DFT results

## GaTe, free-standing 2D crystal, +1% in-plane uniaxial strain perpendicular to the shortest lattice vector
PBEsol+D3(BJ) results
E_vac − E_VBM: 5.22 eV